- tetragonal Nb2MoSn (space group P42/mmc): r2SCAN real part of the dielectric function at 633 nm 3.7, ε2 at 633 nm 26
- Y2Pd3Al (space group P63/mmc): r2SCAN ΔHf -0.90 eV/atom
- monoclinic TlPuBr5 (space group C2/c): r2SCAN+U Bader volume averaged over Tl sites 34.4 Å3, Bader volume averaged over Pu sites 19.5 Å3, Bader volume averaged over Br sites 40.7 Å3
- rhombohedral TlIBr2 (space group R-3m): HSE06 calculated energy band gap 2.27 eV
- monoclinic BaGeS3 (space group P21/c): r2SCAN+rVV10 B0 32 GPa
- orthorhombic Pd5PtCu2 (space group Pbam): r2SCAN unscreened plasma energy of the conduction electrons 5.67 eV, minimum unscreened ħω_p over polarizations 5.51 eV, plasmonic figure of merit −ε′/ε″ at 633 nm 0.80, total solar absorptance of an opaque surface 26 %, luminous transmittance of a 10 nm thick film 22 %, spectral width of the hyperbolic regime 0.00 eV
- trigonal CsRb2Sb2Cl9 (space group P-3m1): r2SCAN+rVV10 electron effective mass mn* (density of states) 2.5 m0, effective density of states in the conduction band at 300 K 9.9e+19 per cm³, CB1–CB2 separation 0.00 eV, hole effective mass 0.80 m0, hole density-of-states effective mass 0.96 m0, valence band effective density of states Nv at 300 K 2.4e+19 per cm³
- Sc2HfFe9 (space group R-3m): r2SCAN density of states at the Fermi energy including spin-orbit interaction 0.55 per eV per atom, cohesive energy including spin-orbit coupling 4.72 eV/atom
- triclinic Pr2(C2O4)(HPO3)2·4H2O (space group P-1): r2SCAN shifted to the HSE06 gap (remark: 4f levels left out) E_onset (direct absorption, α = 1/μm) 6.06 eV, calculated optical absorption onset relative to Eg 0.45 eV, E_onset (direct absorption, α = 10/μm) 6.50 eV, direct absorption coefficient at 589 nm 0.00 per μm, ideal PCE at 0.5 μm absorber thickness (direct transitions only) 0.0 %
- Y3Cu3Zn8 (space group Immm): r2SCAN shortest Cu–Zn bond length 2.44 Å, nearest-neighbour Zn–Zn distance 2.50 Å, shortest Y–Zn bond length 2.97 Å
- Hf3VRu2 (space group P4/mmm): r2SCAN Ru quadrupolar coupling constant CQ (absolute value) 34.7 MHz, highest ν_NQR(Ru) 10.4 MHz
- tetragonal Sr2FeO3S (space group P4/nmm): r2SCAN optical absorption per unit volume of a small spherical particle in water between 400 and 700 nm 22 μm²/μm³, optical absorption per unit volume of a small spherical particle in water between 700 and 1350 nm 9.2 μm²/μm³
- orthorhombic Li3MnN2 (space group Cmcm): r2SCAN Mn 3d PDOS per atom integrated over occupied states 5.5, EF-referenced center of mass of the occupied Mn 3d partial DOS -2.92 eV, N 2p PDOS per atom integrated over occupied states 4.4, EF-referenced center of mass of the occupied N 2p partial DOS -4.25 eV
- cubic LaPtSb (space group F-43m): r2SCAN+rVV10 shortest La–Pt bond length 2.95 Å, shortest Pt–Sb bond length 2.95 Å
- triclinic ZrTiBr6 (space group P-1): r2SCAN+U+rVV10 average QTAIM charge of Zr 2.18 e, average QTAIM charge of Ti 1.53 e, average QTAIM charge of Br -0.62 e
- orthorhombic Fe2Co3Al (space group Cmmm): r2SCAN Fe 3d PDOS per atom integrated over occupied states 6.6, EF-referenced center of mass of the occupied Fe 3d partial DOS -3.29 eV, Co 3d PDOS per atom integrated over occupied states 7.9, EF-referenced center of mass of the occupied Co 3d partial DOS -2.38 eV, Al 3p PDOS per atom integrated over occupied states 2.6, EF-referenced center of mass of the occupied Al 3p partial DOS -4.12 eV
- KInW2O8 (space group P-3m1): r2SCAN average QTAIM charge of K 0.89 e, average QTAIM charge of In 2.15 e, average QTAIM charge of W 2.97 e, average QTAIM charge of O -1.12 e
- orthorhombic NaCaVO4 (space group Cmcm): r2SCAN hydrostatic pressure coefficient of the energy gap 3.5 meV/GPa, calculated change in band gap per unit volumetric strain -0.28 eV, calculated volume deformation potential of the minimum direct band gap -0.26 eV, incompressibility K 79.6 GPa
- CaFeInO4 (space group Cmcm): r2SCAN+SOC magnetocrystalline anisotropy energy per unit volume 0.25 MJ/m³, magneto-crystalline anisotropy energy E_MCA 0.16 meV per magnetic atom
- tetragonal Mg30ZnVO32 (space group P4/mmm): r2SCAN+U average volume per atom 9.3 Å³/atom
- rhombohedral FeRh4Ge2 (space group R-3m): r2SCAN Fermi-level density of states 0.29 per eV per atom
- cubic LiLuPtPb (space group F-43m): r2SCAN N_5d(EF) of Lu in states/(eV·Lu atom) 0.014, N_4f(EF) of Lu in states/(eV·Lu atom) 0.00, N_5d(EF) of Pt in states/(eV·Pt atom) 0.00, N_6s(EF) of Pb in states/(eV·Pb atom) 0.00, N_6p(EF) of Pb in states/(eV·Pb atom) 0.002
- monoclinic Sn2SiS4 (space group Cm): r2SCAN+rVV10 CBM effective mass 0.49 m0
- C14H13BrO3 (space group P-1): r2SCAN r2SCAN band gap without spin-orbit coupling 3.48 eV
- rhombohedral Sc4RuPd2In (space group R-3m): r2SCAN Bader volume averaged over Sc sites 11.1 Å3, Bader volume averaged over Ru sites 26.2 Å3, Bader volume averaged over Pd sites 25.4 Å3, Bader volume averaged over In sites 27.0 Å3
- cubic Mg6Sb2PN (space group Fm-3m): r2SCAN shifted to the HSE06 gap direct absorption coefficient at 589 nm 8.4 per μm, ideal PCE at 0.5 μm absorber thickness (direct transitions only) 32.2 %
- CaTi4O8 (space group C2/m): r2SCAN+U shifted to the HSE06 gap calculated optical absorption onset relative to Eg 0.38 eV, E_onset (direct absorption, α = 10/μm) 1.76 eV, direct absorption coefficient at 589 nm 13 per μm, ideal PCE at 0.5 μm absorber thickness (direct transitions only) 20.7 %
- orthorhombic LaCe2UO8 (space group Pmmm): r2SCAN+U shifted to the HSE06 gap refractive index for 589 nm light polarised parallel to the a-axis 2.37, refractive index along the b axis at 589 nm 2.50, refractive index for 589 nm light polarised parallel to the c-axis 2.53
- rhombohedral Ac6WO12 (space group R-3): r2SCAN calculated lowest direct bandgap including spin-orbit interaction 3.34 eV
- monoclinic Rb2CeBiSe4 (space group P2/m): r2SCAN+rVV10 net magnetization 0.00 μB per atom
- C11H8Br2 (space group P21): r2SCAN+rVV10 shifted to the HSE06 gap static refractive index n(0) 1.95, electronic part of the relative permittivity (εel) 3.79, 589 nm refractive index 2.08, birefringence Δn at long wavelengths 0.620, birefringence (λ = 589 nm) 0.846, E_onset (direct absorption, α = 1/μm) 3.26 eV
- trigonal BaCaPt2As2 (space group P-3m1): r2SCAN Ba 5p PDOS per atom integrated over occupied states 6.0, EF-referenced center of mass of the occupied Ba 5p partial DOS -13.35 eV, Pt 5d PDOS per atom integrated over occupied states 9.2, EF-referenced center of mass of the occupied Pt 5d partial DOS -3.05 eV, As 4s PDOS per atom integrated over occupied states 1.7, EF-referenced center of mass of the occupied As 4s partial DOS -11.17 eV